{"formula": "amorphous InGaZnO4 (quenching rate = 270 K/ps) containing one interstitial O2 molecule", "xc": "r²SCAN", "remark": "a learned potential made the glass; not checked against measurements; it may sooner change its charge at most sites; a lower hop is often missed; one hop doesn't show how mobile it is", "site-to-site standard deviation of the lowest activation energy for a single O2 hop (sites beside voids, charge 0) [eV]": 1.31}